Ca2(PF6)2ClF (P-1)
functional: PBEsol
position of the Ce³⁺ 5d level after relaxation: 4.35 eV

Ca(PF6)F (P-1)
functional: PBEsol
position of the Ce³⁺ 5d level after relaxation: 4.49 eV